F-terminated monoclinic HfO₂(001) (7.6 bridging F/nm²), surface Hf atom (bonded to 4 O and 2 F, and to O of the adsorbate; 1.1 Å below the adsorbate-free surface's top heavy atom; one of 2 alike) beside intact adsorbed Mo(CO)6, coverage 0.95 per nm²
functional: r2SCAN ΔSCF on r2SCAN+rVV10 geometries
remark: its lab check passed, but had no case like this; one of several forms of this termination; the surface is metastable, as it has a lower form; less sure for a transition metal in a compound
Hf 4f7/2 BE shift from the substrate signal: 0.14 eV
Hf 4f7/2 core-level shift excluding final-state screening, relative to the same line of the substrate: -0.09 eV
core-hole screening contribution to the Hf 4f7/2 BE shift relative to the substrate signal: 0.23 eV